Simulation summary

| compound | space group | system | method | remark | stable dopant charge state q (the only one) [e] |
|---|---|---|---|---|---|
| alpha-germanium monotelluride | #160 | substitutional sulfur impurity at the tellurium site (STe) | hybrid DFT (HSE06) | this method missed its lab check | 0.00 |
| gallium antimonide-I | - | oxygen interstitial defect (O(i)) | hybrid DFT (HSE06) | a lower state may be missing; a further charge may be stable; this method missed its lab check | 0.00 |